First-principles data

| Crystal | System | Theory | Remark | Result |
|---|---|---|---|---|
| methylated amorphous SiO2 (a model of SiOCH), with 2.8 Si-CH3 and 1.4 OH per nm², carrying the product of O-H* + Ru(PhEt)(Et-chd) → O-Ru(PhEt)(Et-chd·H)* | reaction Ru(PhEt)(Et-chd·H)* + H2 → RuH(PhEt)* + Et-chd·H2, supercell area of 1.45 nm² | rev-vdW-DF2//r²SCAN+rVV10 | not checked against measurements; a higher saddle may lie on the way; a lower path may exist; an unconfirmed saddle; its electronic state is in doubt; one patch of a glass that a learned potential made; the slab may have a lower form | activation energy from the adsorbed state 1.41 eV; E_TS − E(separated reactants) 1.34 eV |
| H-covered Si(001)-2×1, strained by −1.5% in its plane | reaction H* + H* → H2(g) (recombinative desorption) at the two atoms of one dimer (Si-H and Si-H), surface supercell of 2.29 nm² | r²SCAN+rVV10 | this method missed its lab check on barriers | E_a 2.69 eV; E_a,rev (from adsorbed products) 0.52 eV |